Calculated properties

an extra Sn atom in amorphous HfO2, charge 0, mean over cells' lowest sites by r2SCAN (remark: this method missed its lab check; a learned potential made the glass) => minimum interatomic distance to Sn 2.16 Å